An In atom (with a share of the trapped electrons; neighbours O at 2.07, 2.22 and 2.33 Å; nearest metal In at 3.06 Å; 4.11 Å from the defect) at interstitial H (charge -1; as a hydroxyl; nearest metals In at 2.3 Å, In at 2.4 Å, In at 2.7 Å, In at 2.9 Å and In at 2.9 Å) in amorphous InGaO_x (In/Ga = 3/1) was studied in LAK ΔSCF on r2SCAN geometries (remark: not checked against measurements; a learned potential made the glass; metals trap two of the electrons, and in HSE06 such forms are almost never as stable as charge +1; without the cell's charged background, about 0.2 eV higher per unit of positive charge), where its core-level In 3d binding-energy shift (relative to its element's mean in the defect-free film) equals -0.25 eV.

Palladium substituting for gallium in gallium(III) nitride (GaN) (charge 0, spin 3/2, about C3v symmetry, nucleus: Ga with 4 N at 1.93 to 1.95 Å, 3.2 Å from the atom with the most spin, mean of 3 alike) was studied in DD-PBE0 on HSE06 geometries (remark: the sign means little, as η is near 1), where its quadrupole coupling eQVzz/h of ⁶⁹Ga equals 4.46 MHz.

Within optB88-vdW on rev-vdW-DF2 geometries, an ordered monolayer of the phosphonic acid C8H19O3P (R-PO(OH)2 → RPO3H* + ½ H2, R = octyl) on bare Pt(111) substrate (5 molecules per nm², 1 per cell) (remark: this kind of calculation missed its lab check; such changes were mostly too negative; noisy by about 0.05 eV; includes a rearrangement of the surface) is found to have a change in work function on coating of -2.27 eV.

Vacancy-assisted zinc migration in molybdenum monocarbide (MoC) in P-6m2 (on Mo's site, paired with a vacancy of Mo) was studied in RPBE on r2SCAN geometries (remark: not checked against measurements; activation energies built on it missed their lab check), where its migration barrier (within the (001) plane) equals 2.72 eV, its upper bound on the migration barrier (in all three dimensions) equals 3.47 eV and its top of the highest hop in which the guest moves (above the lowest guest-vacancy pair) equals 1.27 eV.

gaseous Ti(SiH3)4 (name: tetrakis(silyl)titanium) was studied in G0W0@ωB97X-D3(BJ)//ωB97X-D3(BJ) (remark: not checked against measurements), where its binding energy of occupied level 1 (counted from the highest, with levels of like energy grouped) equals 9.1 eV, its binding energy of occupied level 2 (counted from the highest, with levels of like energy grouped) equals 10.5 eV, its binding energy of occupied level 3 (counted from the highest, with levels of like energy grouped) equals 12.5 eV, its binding energy of occupied level 4 (counted from the highest, with levels of like energy grouped) equals 17.5 eV and its binding energy of occupied level 5 (counted from the highest, with levels of like energy grouped) equals 17.8 eV.

Nb_2 on fully CH₃-terminated Si(111) (one CH₃ on each top Si atom) (lowest form found, unreacted with the surface) was studied in rev-vdW-DF2 (remark: the same calculation in r2SCAN+rVV10 missed its lab check; rests on an intact structure that is metastable against reacting with the surface), where its energy per atom relative to the bulk metal equals 4.57 eV.

Within r2SCAN+rVV10, a surface O atom (bonded to 2 Cu, and to Si of the adsorbate; 0.3 Å above the adsorbate-free surface's top heavy atom) beside reacted SiH3(NiPr2) (split into C6H16NSi (on Cu and O) and H (on Cu)) on bare Cu2O(111) (coverage 0.81 per nm²) (remark: another termination may be more stable; the surface is metastable, as it has a lower form; includes a rearrangement of the slab; other products may be lower) is found to have a shortest bond length O-Cu of 1.87 Å, a longest bond length O-Cu of 2.03 Å and a bond length O-Si (to the adsorbate) of 1.62 Å.

CH₂ on Co/Si-terminated CoSi₂(110) was studied in rev-vdW-DF2, where its net Bader charge on the adsorbate equals -1.22 e, its work function change on adsorption (one adsorbate per 1.21 nm²) equals -0.17 eV and its highest harmonic wavenumber of the adsorbate equals 3027 cm-1.

a substitutional chlorine impurity (Cl_O) in amorphous InGaZnO₄ (at an O site originally bonded to Ga at 1.86 Å, Zn at 1.97 Å, In at 2.21 Å, Fermi level at the conduction band minimum, against ½Cl2 and ½O2) was studied in HSE06 (relaxed in HSE06) (remark: a learned potential made the glass; not checked against measurements; one site in one model; includes a lasting rearrangement of the glass), where its formation energy (charge +1) equals 2.00 eV.

Within HSE06 ΔSCF on r2SCAN geometries, an O atom (neighbours Ga at 1.87 Å (which has 4 O), Ga at 1.93 Å (6 O), Ga at 1.94 Å (3 O); 2.72 Å from the defect) at an O vacancy with one H 3.0 Å away (charge -1; as H on metal; the missing O was bonded to 3 Ga; the metals nearest to the vacant site are Ga at 1.5 Å, Ga at 1.8 Å, Ga at 2.3 Å, Ga at 3.2 Å and Ga at 3.5 Å) in amorphous Ga2O3 (remark: not checked against measurements; a learned potential made the glass; metals trap two of the electrons; without the cell's charged background, about 0.2 eV higher per unit of positive charge) is found to have a core-level O 1s binding-energy shift (relative to its element's mean in the defect-free film) of -0.16 eV.

Within TASK on r2SCAN+rVV10 geometries, 2H-MoS2 (P63/mmc) with Zr on 12.5% of the Mo sites (2.3×10²¹ cm⁻³) (bulk layered crystal, periodic array of neutral dopants, at the undoped r2SCAN+rVV10 lattice, no spin-orbit coupling) (remark: the same calculation in HSE06 missed its lab check) is found to have an optical effective mass (undoped host with as many holes in jellium) of 1.07 m_e and a unscreened plasma energy (undoped host with as many holes in jellium) of 2.43 eV.

A zinc interstitial paired with sulfur substituting for oxygen in zinc(II) oxide (ZnO) (in its lowest form at each charge) was studied in HSE06 hybrid DFT (remark: not checked against measurements), where its relaxation volume (charge +2, Fermi level at the valence band top) equals 26.8 Å³, its relaxation volume (charge +2, Fermi level at the conduction band bottom) equals 32.0 Å³, its slope of the formation energy with tensile biaxial strain in the (001) plane (charge +2, Fermi level at the valence band top) equals -283 meV/%, its slope of the formation energy with tensile strain under uniaxial stress along [100] (charge +2, Fermi level at the valence band top, minimum over orientations) equals -81 meV/% and its slope of the formation energy with tensile strain under uniaxial stress along [100] (charge +2, Fermi level at the valence band top, maximum over orientations) equals -78 meV/%.